Computed values

Crystal; Space group; System; Method; Remark; Result
BaCrV2O8; P-3m1; on the lattice of BaMoV2O8; AM05; -; "average DOS within approximately ±0.4 eV of the Fermi level 0.279 states/eV per atom; spin polarization around the Fermi energy 99.93 %; largest on-site spin moment 1.821 Bohr magnetons"
Se₈Sn₃V; P3̄m1, #164; -; TM; doubtful: it includes the strain energy of another functional's geometry; formation enthalpy -0.47 eV atom⁻¹
ordered Ti₅Ta₀.₅Nb₀.₅; C2/m, #12; -; r²SCAN+rVV10; -; average volume per atom 17.3 Å^3/atom
Fe₂Ge₂Yb; I4/mmm, #139; moments aligned ferromagnetically; r²SCAN+rVV10; -; average volume per atom 16.3 Å^3/atom
tetragonal MoO₄Sr; -; at a pressure of 4 GPa; HSE06; -; theoretical energy gap 5.38 eV
Fe₂Hf₂In; P4/mbm, #127; -; LDA; -; "average DOS within approximately ±0.2 eV of the Fermi level 0.925 states/eV per atom; spin polarization around the Fermi energy -22.16 %; largest on-site spin moment 1.443 Bohr magnetons"
C₅H₅ClISb; P2₁/m, #11; -; HLE16; -; directional harmonic mean hole mass ⟨1/m_h*⟩⁻¹ 1.428 mₑ
FeCo2Zn; Fm-3m; -; PBEsol; without LO-TO splitting; highest-frequency Γ mode without LO–TO splitting 275 cm-1
Ge₃TaTiV; Imm2, #44; -; r²SCAN; -; average volume per atom 16.9 Å^3/atom
CdClI; P21/m; +3.6% uniaxial strain along [001]; HSE06+D3; -; theoretical energy gap 3.26 eV
Co₂Pt₅Zr; I4/mmm, #139; -; EAM (force field); -; bulk elastic modulus 201 GPa
AlNi₄Sc₂Si₃; P4̄m2, #115; in the Y₂Ni₄AlSi₃ lattice; r²SCAN; -; average DOS within approximately ±0.2 eV of the Fermi level 0.539 states/eV per atom
ordered Na₀.₅Li₀.₅BC; P6̄m2, #187; -; HSE06@PBE; -; theoretical energy gap 1.76 eV
RbLiMoO4; P31c; +1% biaxial strain in the (0001) plane, other dimensions held; HSE06; doubtful; directional harmonic mean hole mass ⟨1/m_h*⟩⁻¹ 3.875 mₑ
ordered Hf₂In₀.₅Al₀.₅; Cmmm, #65; -; HSE06; -; theoretical energy gap 0.00 eV
HgIInTe; P3m1, #156; ε_biax = +1.6% in the (0001) plane, all other strains zero; optB88-vdW; -; "elastic strain energy 3.344 meV per atom; half-trace of the in-plane stress tensor (compression negative) 0.825 GPa"